HSE06 on r2SCAN geometries predicts that 4H-SiC:Ga (P63mc, [Ga] = 1.0×10²¹ cm⁻³, 2.08% of Si sites) (periodic array of neutral dopants, site beside 4 C (hexagonal), at the undoped r2SCAN lattice, site symmetry 3m, no spin-orbit coupling) (remark: not checked against measurements; another form is close in energy, and other methods may prefer it) has an energy difference between the valence band edge and the Fermi level (E_v − E_F) of 0.160 eV and an E_C − E_F of 3.227 eV.
HSE06 on r2SCAN geometries predicts that interstitial molybdenum diffusion in NbC (niobium carbide) (Fm-3m, No. 225) (remark: not checked against measurements; a hybrid on so coarse a k-mesh is unreliable in a metal) has a migration energy for three-dimensional diffusion of 0.27 eV.
ωB97M-V//ωB97X-D3(BJ) predicts that gaseous Fe(OH) (name: hydroxoiron) (remark: not checked against measurements) has a vertical detachment energy of the anion of 1.37 eV.
HSE06-D3(BJ)//r2SCAN+rVV10 gives the reaction Al* + F* + CH4(g) → Al(CH3)* + HF(g) at a top Al atom (originally bonded to 5 F) on a-AlF3 (1.39 nm² cell) (remark: not checked against measurements; one site of one small amorphous model) a ΔE of ligand uptake of 1.80 eV.
one-shot HSE06 on r2SCAN+rVV10 orbitals and geometries predicts that a free-standing (-201) film of 6 cation layers cut from β (C2/m) Ga2O3 (indexed on a 12.2 × 3.0 × 5.8 Å cell, 2×1 cell, with 2 HF taken up on each face per 45 Å² cell) (remark: not checked against measurements; sensitive to the arrangement of H; the k-mesh can miss a band edge) has an ionisation potential averaged over the two faces of 7.96 eV, an electron affinity χ (two-surface average) of 3.54 eV and a calculated energy band gap (counting any surface states) of 4.4 eV.
r2SCAN (VASP) gives substitutional Ag on the Al site at the (111) intrinsic stacking fault in Al (aluminum) (Fm-3m, No. 225) a Q_Bader(Ag), site nearest the fault plane of -1.2 e, a closest silver–aluminum contact at the position nearest the plane of the fault of 2.807 Å, an off-center displacement of Ag at the site closest to the fault plane of 0.05 Å, a net atomic charge of Ag from Bader analysis, far from the fault of -1.2 e, a shortest Ag–Al bond length far from the fault of 2.829 Å and an off-center displacement of Ag far from the fault of 0.00 Å.
HISS + transition-state theory with r2SCAN prefactors gives an O vacancy holding one H in amorphous In-Ga-Zn oxide (In:Ga:Zn = 4:2:3) (mean over sites) (remark: a learned potential made the glass; not checked against measurements; in r2SCAN it would probably ionise first at some sites) a log10 of the hop rate (s⁻¹) for the lowest-barrier H jump between metal atoms, charge state +1, 100 °C of -12.2, a log10 of the hop rate (s⁻¹) for the lowest-barrier H jump between metal atoms, charge state +1, 250 °C of -5.0 and a log10 of the hop rate (s⁻¹) for the lowest-barrier H jump between metal atoms, charge state +1, 400 °C of -0.9.
harmonic transition-state theory on RPBE//rev-vdW-DF2 gives the surface step Co(NO)(ads) → Co(ads) + NO(ads) on CoAl(110) with mixed Al/Co termination (remark: may include the slab's own magnetism; the program warned about an electronic state; the saddle has no imaginary mode on a rigid slab; an earlier saddle may be higher) a log10 of the site-normalized backward rate constant in s⁻¹ at unit coverages, 300 °C of 8.9.
ωB97M-V/C-PCM//B3LYP-D4 with no outer waters gives the aqueous equilibrium [HfF4(H2O)2] + F⁻ ⇌ [HfF5(H2O)2]⁻ (remark: the same calculation in ωB97M-V/SMD missed its lab check) a lg K for complex formation at 25 °C of 17.9.
PBEsol gives pseudomorphic Zr on the bare Ti-face of TiN(111) (remark: the same calculation in r2SCAN+rVV10 missed its lab check on wetting; the slab's magnetism may be an artefact) a layer 3 addition energy per atom, relative to the equilibrium bulk metal of 0.05 eV.
PBE0-D3(BJ)/SMD//B3LYP-D4 gives the Si-Si bond-breaking attack of HF2⁻(aq) on the Si(OH)F2-SiH3 cluster model of silicon (3 further explicit waters, etchant at 1 mol/L, associative path) (remark: this method missed its lab check) a ΔG(isolated reactants → IM3) at 25 °C (bond broken and new group on the center in IM3) of 32.6 kJ mol⁻¹, a Gibbs energy of the fourth intermediate relative to the separated reactants (with the bond broken and a new group on the center, 25 °C) of 35.9 kJ/mol and a G_rel of the product complex (25 °C, reference: infinitely separated reactants) of -106.1 kJ mol⁻¹.
HSE06 on r2SCAN geometries predicts that an O atom (bonded to 3 Zn; 2.92 Å from the defect) at an O vacancy holding one H (charge -1; as H on metal; the missing O was bonded to 1 Ga and 2 Zn; nearest metals Zn at 1.8 Å, Zn at 2.1 Å, Zn at 2.7 Å, Zn at 2.7 Å and Ga at 2.9 Å) in a-Ga-Zn-O (cation ratio Ga:Zn = 1:5) (remark: such values missed their lab check; a learned potential made the glass; metals trap two of the electrons, and in HSE06 such forms are almost never as stable as charge +1) has an electric quadrupole coupling constant C_Q of the O-17 nucleus of 3.21 MHz.
r2SCAN+rVV10 gives the reaction O(surface) + Cl2(g) → 2 Cl(surface) + 1/2 O2(g) on initially bare rutile-phase TiO2(110) with O replaced by Cl (2 Cl per O) at an areal density of 7.8 O nm⁻² (1.15 nm² cell) (remark: not checked against measurements; a rebuilt layer, which a real surface needn't reach; sensitive to the slab's thickness) a mean ΔE_rxn from zero up to this coverage of 0.31 eV.
r2SCAN ΔSCF on r2SCAN+rVV10 geometries gives a surface Ni atom (bonded to H, 6 Al and 4 Ni; 0.2 Å below the adsorbate-free surface's top heavy atom; one of 2 alike) beside reacted SiH(NMe2)3 (split into C6H18N3Si (on Al and Ni) and H (on Ni)) on bare NiAl (110) substrate (coverage 1.08 per nm²) (remark: its lab check passed, but had no case like this; other products may be lower) a Ni 2p3/2 core-level binding energy (CLBE, Fermi-level reference, aligned to one measured peak) of 852.74 eV, a ΔE_B(Ni 2p3/2) relative to the substrate line of -0.13 eV, a ΔBE_initial(Ni 2p3/2) vs. substrate peak of -0.17 eV and a core-hole screening contribution to the Ni 2p3/2 BE shift relative to the substrate signal of 0.04 eV.
dielectric-dependent range-separated hybrid r2SCAN predicts that Cl_S in free-standing monolayer 1T-ZrS2 has a thermodynamically stable charge state with the Fermi level at mid-gap of 1 e, a most positive thermodynamically stable charge of 1 e and a minimum stable charge state of 0.00 e.
r2SCAN+rVV10 predicts that polar orthorhombic (Pca21) Hf0.5Zr0.5O2 with Y on 6.25% of the cation sites and compensating vacancies on 1.56% of the O sites (clamped to the polar phase's (001) plane at +2% biaxial strain, in its own lowest orientation, one quasi-random Hf15Zr15Y2O63 cell) (remark: not checked against measurements) has a pseudocubic lattice parameter, shortest axis of 4.997 Å, a pseudocubic lattice parameter b_pc, with a_pc ≤ b_pc ≤ c_pc of 5.156 Å and a longest pseudocubic lattice parameter of 5.368 Å.
PBE0-D3(BJ)//ωB97X-D3(BJ) gives the gas-phase dissociation Si(NMe2)(OMe)2 → Si(NMe2)(OMe) + OCH3 (remark: not checked against measurements) a D_0 of 2.69 eV.
r2SCAN gives an O atom (bonded to 2 In and 2 Zn; 3.66 Å from the defect) at interstitial H (charge +1; as a hydroxyl; nearest metals Zn at 2.4 Å, In at 2.7 Å, Ga at 2.8 Å, In at 2.8 Å and Zn at 3.0 Å) in amorphous mixed oxide of indium, gallium and zinc in the atomic proportions 5:1:3 (remark: not checked against measurements; a learned potential made the glass; without the cell's charged background, about 0.2 eV higher per unit of positive charge; with the core hole its sign may differ) an initial-state contribution to the O 1s binding energy shift from the average over O atoms in the defect-free film of 0.04 eV and a defect-induced initial-state shift in the O 1s binding energy of the same atom of 0.20 eV.
r2SCAN+rVV10 gives the (10-10) 180° domain wall in wurtzite AlN (the zigzag inversion boundary IDB*, at -1% biaxial strain across the polar axis) (remark: not checked against measurements; small changes of the gap are unreliable) a calculated energy band gap (of a single domain, on the supercell's k-mesh) of 5.1 eV, a calculated energy band gap (with the walls, on the supercell's k-mesh) of 5.0 eV, an upward shift of the valence band top from its single-domain position of 0.10 eV and an E_c − E_c(single domain) of -0.03 eV.
r2SCAN+rVV10 predicts that a Si atom (in Cl2HSi; bonded to H and 2 Cl, and to 3 Cu of the surface) of reacted SiHCl3 (split into Cl2HSi (on Cu) and Cl (on Cu)) on bare Cu(111) (coverage 1.14 per nm²) (remark: other products may be lower) has a d_Si-H of 1.60 Å, a Si-Cl bond length (min) of 2.06 Å, a max. Si-Cl bond distance of 2.09 Å, a minimum Si–Cu bond distance to the substrate of 2.27 Å, a longest adsorbate–surface Si–Cu bond of 2.83 Å and a Δz above the uppermost heavy atom of the adsorbate-free surface of 1.9 Å.
transition-state theory on ωB97M-V//r2SCAN+rVV10 gives H2 adsorbed on a full inhibitor layer of butylphosphonic acid (bound by BuPO3H2 + OH* → PC4H10O3* + H2O; 4.7 per nm²) on amorphous Ta2O5 with 4.7 OH/nm² (1.27 nm² cell, gas at 10 Pa) (remark: r2SCAN+rVV10 missed its lab check on layers' densities and losses; one patch of a glass that a learned potential made; the reference surface relaxed to a lower form; the slab has a lower form) a lg θ_eq for molecular adsorption at 250 °C, with no reactions considered of -7.3.
PBEsol on HSE06 geometries predicts that F on O's site next to a vacancy of In in bixbyite In2O3 (Ia-3) (charge -1, spin 1/2, on the In site with 6 O at a mean 2.19 Å, about C1 symmetry, nucleus: In with 6 O at 2.08 to 2.22 Å, 2.17 Å from the atom with the most spin) (remark: this charge is never the stable one) has an e²Qq/h of ¹¹⁵In of -147 MHz and an atomic spin population (Voronoi partitioning) of -0.007 electrons.
transition-state theory on r2SCAN+rVV10 (no better than guessing on published processes) predicts that the initial uptake of (1,3-cyclohexadiene)(p-cymene)ruthenium after the inhibitor acetic acid (100 Pa; a layer with a one-molecule gap in each cell wherever it stays, which leaves SiOCH with none) on bare Ru(0001) versus methylated amorphous SiO2 (a model of SiOCH), with 2.8 Si-CH3 and 1.4 OH per nm² (precursor at 10 Pa) (remark: this method missed its lab check on sticking probabilities; first steps on ideal surfaces, not a film's selectivity; one patch of a glass that a learned potential made; the limits are for a further step that takes 1 s or no time; the slab may have a lower form; this approach missed its lab check on selectivity; uptake on Ru(0001) is rough; uptake on SiOCH may be too low) has a lower limit of the common logarithm of the Ru(0001)-to-SiOCH uptake-rate ratio at 150 °C of -7.3, a lower limit of the common logarithm of the Ru(0001)-to-SiOCH uptake-rate ratio at 250 °C of -5.9, a lower limit of the common logarithm of the Ru(0001)-to-SiOCH uptake-rate ratio at 350 °C of -4.8, an upper limit of log10(R_Ru(0001)/R_SiOCH) for uptake at 150 °C of -2.0, an upper limit of log10(R_Ru(0001)/R_SiOCH) for uptake at 250 °C of 0.9 and an upper limit of log10(R_Ru(0001)/R_SiOCH) for uptake at 350 °C of 3.0.
B3LYP-D4/C-PCM with no outer waters predicts that the aqueous [Co(C2H7NO)2(H2O)2]²⁺ ion (octahedral, quartet, ligand bound by 2 alcohol OH and 2 amine N, protonated at coordinated alcohol O ×2; ligand, in any protonation state: ethanolamine) has a r(O–H) for the most positive H of 0.971 Å, a zero-point energy of 660.8 kJ mol⁻¹ and a number of atoms coordinated to Co of 6.